- bare monoclinic HfO2(-111), Cl atom (bonded to Ta, and to Hf of the surface; one of 2 alike) of intact adsorbed TaCl5, coverage 0.76 per nm²: HSE06 ΔSCF on r2SCAN+rVV10 geometries (remark: its lab check passed, but had no case like this) core-level Cl 2p3/2 binding energy (from the vacuum level of the adsorbate-free surface, calibrated to one measured line) 204.01 eV
- bare Ge(100), with buckled dimers (p(2×2)), Cl atom (in Cl2Ge; bonded to Ge, and to Ge of the surface; one of 2 alike) of reacted GeCl4 (split into Cl2Ge (on Ge) and 2 × Cl (on Ge)), coverage 0.78 per nm²: PBEsol ΔSCF on r2SCAN+rVV10 geometries (remark: its lab check passed, but had no case like this; other products may be lower) core-level Cl 2p3/2 binding energy (from the vacuum level of the adsorbate-free surface, calibrated to one measured line) 203.74 eV